We ran DFT (r2SCAN) on ferroelectric LiNbO3 [R3c] (+3.6% shear strain between [0001] and [1-100]) and found that its avg. NN distance rNN is 1.901 Å, its d_min(Nb–first shell) is 1.855 Å and its distance from niobium to the furthest atom in its first coordination sphere is 2.209 Å.